Calculated properties

Q: What does HSE give for Br$_{4}$InLiNa$_{2}$ (Cmcm, #63)?
A: The calculated E$_{g}$ is 4.22 eV.

Q: What does HSE give for C$_{14}$H$_{12}$Cl$_{2}$Cu$_{2}$N$_{6}$ (C2/c, #15)?
A: The calculated E$_{g}$ is 2.43 eV.

Q: What does HSE give for Cs3SrCd2F9 (P-3m1)?
A: The calculated E$_{g}$ is 6.43 eV.

Task: estimate the HSE result for NaCrF4 (P21/c).
Answer: calculated E$_{g}$ 5.32 eV